Calculated properties

TlS (space group Immm) was studied in r2SCAN+rVV10, where its heat of formation equals -0.23 eV/atom. As measured, TlS (I4/mcm) has a formation enthalpy of -52.72 kJ/mol, or -0.2732 eV/atom (298 K).

An As substitutional on Se in LiCuZnAl2Se2S3 (space group C2221, #20) was studied in the study of a defect (r2SCAN, against HSE06's band edges), where its defect formation energy E_f (E_F at midgap, most favorable chemical potentials) equals 0.99 eV.

Within r²SCAN, the (001) face of ZnNi4O6 (space group Cmcm, #63) is found to have a *H2O adsorption energy ΔE from r2SCAN of -1.36 eV, a *NH3 adsorption energy ΔE from r2SCAN of -1.43 eV and a r2SCAN adsorption energy difference (H2O minus NH3) of 0.070 eV.

BaNb3O6 (space group P63/mcm) was studied in r²SCAN, where its K_0 equals 127 GPa.

Within r²SCAN, the (0001) face of Hf3C (space group R-3m, #166) is found to have a surface energy σ of 1.90 J m⁻².

Ca14Ac7P6NI28 (space group P3, #143) was studied in r²SCAN, where its K_0 equals 12 GPa.

Co8Se3S13 (space group Pm) was studied in r²SCAN, where its maximum atomic magnetic moment μ_max equals 1.13 μB, its spontaneous magnetization equals 0.26 T, its magnitude of the spin polarisation P at the Fermi energy equals 100 % and its E(lowest non-FM order) − E(FM) equals 38 meV per magnetic atom.

Y6PtCl10 (space group P-1, #2) was studied in r2SCAN+rVV10, where its atomic volume equals 27.3 Å3/atom.